Calculated properties

| crystal | symmetry | theory | superconducting transition temperature from anisotropic Eliashberg theory [K] | experiment |
|---|---|---|---|---|
| V4CP3 | P63/mmc | anisotropic Eliashberg theory in PBEsol | 0.0 | - |
| AlB<sub>2</sub>Li<sub>2</sub> | R-3m | anisotropic Eliashberg theory in PBEsol | 24.0 | - |
| In<sub>3</sub>S<sub>4</sub> | C2/m | anisotropic Eliashberg theory in PBEsol | 0.7 | - |
| B<sub>2</sub>Nb<sub>2</sub>Re | P4/mbm | anisotropic Eliashberg theory in PBEsol | 0.6 | - |
| C<sub>2</sub>NbZr | P-3m1 | anisotropic Eliashberg theory in PBEsol | 5.5 | - |
| Ge<sub>2</sub>Tc<sub>5</sub>W<sub>2</sub> | I4/mmm | anisotropic Eliashberg theory in PBEsol | 8.3 | - |
| B<sub>2</sub>LaRh<sub>3</sub> | P6/mmm | anisotropic Eliashberg theory in PBEsol | 5.9 | superconducting temperature = 2.82 K (CaCu5 type) |
| In<sub>8</sub>Pb<sub>2</sub>Tl | I4/mmm | anisotropic Eliashberg theory in PBEsol | 3.9 | - |
| aluminum diboride (AlB<sub>2</sub>) | P6/mmm | anisotropic Eliashberg theory in PBEsol | 2.4 | - |
| Mo<sub>2</sub>Tc | P-3m1 | anisotropic Eliashberg theory in PBEsol | 23.3 | - |
| CaCu2Si2 | I4/mmm | anisotropic Eliashberg theory in PBEsol | 0.0 | - |
| C<sub>2</sub>NiTh<sub>2</sub> | I4/mmm | anisotropic Eliashberg theory in PBEsol | 0.0 | - |